| Crystal | Space group | Case | Functional | Remark | Result |
|---|---|---|---|---|---|
| LiZnSb | P63mc | +2.4% uniaxial strain along [010] | GGA-PBE | - | calculated smallest direct gap 0.338 eV |
| monoclinic cobalt bismuth iron oxide (CoBi₂FeO₆) | C2/m, No. 12 | - | GGA-PBEsol | - | mean distance from the Co site to its 6 nearest neighbours 1.906 Å |
| InGa3Al2N6 | P-4m2 | -2.25% biaxial strain in the (110) plane | HSE06@PBE | - | calculated smallest direct gap 2.572 eV |
| rhombohedral ordered Sn₀.₃Ge₀.₁Si₀.₆ | R3m, No. 160 | - | r2SCAN+SOC | doubtful: it includes the strain energy of another functional's geometry | formation energy 0.1 eV/atom |
| tetragonal cesium cobalt nickel fluoride (Cs₄Co₃NiF₁₂) | I4/mmm, No. 139 | - | PBE+U | - | calculated gap between filled and empty bands at the mesh's k-points, which can be wider than the band gap (0 if under 0.1 eV) 3.31 eV |
| monoclinic Au-Cu-Sn compound Au₂CuSn₃ | C2/m, No. 12 | -3.6% biaxial strain in the (100) plane, other dimensions held | PET-MAD-S 1.6 (machine-learned potential) | - | energy relative to the unstrained cell 34.74 meV/atom; mean in-plane stress, positive in tension -7.954 GPa |
| hexagonal lanthanum manganese nickel boride (La₃Mn₄Ni₉B₂) | P6/mmm, No. 191 | - | GGA-PBE | - | magnetic moment 0.8 μB/atom |
| tetragonal Na-Ag-Tl compound Na₄AgTl₃ | P-4m2, No. 115 | - | GGA-PBE | - | volume 26 Å³/atom |